Simulation summary

## β-Si3N4(0001) with NH2 and NH coverages of 6.0 and 6.0 nm⁻², loss peak (mostly the N-H stretch of weakly hydrogen-bonded NH bonded to two Si) in the infrared difference spectrum (after less before, reacting groups only, field normal to the surface, 20 cm-1 line width) of the step N-H* + HfCl4 → N-HfCl3* + HCl, simulation cell of 1.5 nm²
r²SCAN+rVV10 results
remark: such values missed their lab check in r2SCAN+rVV10; the product may have lower forms
wave number (harmonic): 3395 cm^-1

## crystalline Au(PCl3)Cl, molecular crystal, space group P21/c, Z = 4 in the primitive cell
rev-vdW-DF2 results
remark: this method missed its lab check on differences between like compounds; this functional's sublimation energies depend on the pseudopotentials
static energy of sublimation ΔE_sub, phonons and molecular vibrations excluded: 98.1 kJ mol⁻¹
Δ_subH at 298 K: 93.2 kJ mol⁻¹
negative of the intermolecular lattice energy: 101.8 kJ mol⁻¹
negative of the intramolecular strain energy in the crystal: -3.7 kJ mol⁻¹